First-principles data

Formula & Space group & Case & Functional & Remark & Result \\
\hline
antipolar orthorhombic (Pbca) Hf0.5Zr0.5O2 with Ta on 6.25% of the cation sites and N on 3.12% of the anion sites & - & stress-free, one quasi-random Hf15Zr15Ta2O62N2 cell & LDA & not checked against measurements & energy relative to the polar Pca21 phase -14.3 meV per formula unit \\
hydrogen interstitial near the heterointerface of an amorphous ZrO2 film on amorphous Al2O3 & - & 2.7 Å into the amorphous Al2O3 from interface 1, bonded to 1 O at charge +1, bonded to 1 Al at charge -1 & TASK & one site in one model; one charge is only metastable; the same calculation in HSE06 missed its lab check & transition level above valence band of amorphous ZrO2 (+1/0) 5.44 eV \\
ruthenium monoaluminide & Pm-3m & O_i, most stable site, O next to 2 Al and 4 Ru & r²SCAN & - & shortest O-Al distance 1.81 Å; shortest O-Ru distance 2.16 Å; distance of O from the nearest ideal Al site 1.49 Å \\
unsupported c-HfO2(111) film (P-43m, 5 cation layers) & - & at -6% biaxial strain, bare, held to its symmetry & one-shot HSE06 on r²SCAN+rVV10 orbitals and geometries & not checked against measurements; includes the effect of the field from its faces' net charge; keeps its phase only while its symmetry is held & excess energy per surface area (mean of both faces, relative to the equally strained crystal) 0.666 J/m²; energy relative to the bulk monoclinic (P21/c) phase without strain 497.2 meV per cation \\